Simulation summary

low-cristobalite SiO$_2$ (101) facet terminated by single silanols at 4.9/nm², C atom (in C4H11NSi; bonded to 3 H and N; one of 2 alike) of the adsorbed product of the step O-SiMe2(NMe2)* + H → O-SiMe(NMe2)(CH2)* + H2 (earlier: SiMe2(NMe2)2 binds at O-H and loses NMe2 as HNMe2), at a coverage of 0.61/nm² by PBEsol ΔSCF on r2SCAN+rVV10 geometries (remark: its lab check passed, but had no case like this; the product may have lower forms) -> carbon 1s ionisation energy referred to the adsorbate-free surface's vacuum level after calibration against a single measured line 291.16 eV
hydroxylated α-Al$_2$O$_3$ (0001) facet with bridge-bonded OH at a surface concentration of 15.3/nm², C atom (bonded to 2 H, C and Al; one of 3 alike) of intact adsorbed AlEt3, at a coverage of 0.73/nm² by r2SCAN ΔSCF on r2SCAN+rVV10 geometries (remark: its lab check passed, but had no case like this) -> carbon 1s ionisation energy referred to the adsorbate-free surface's vacuum level after calibration against a single measured line 287.55 eV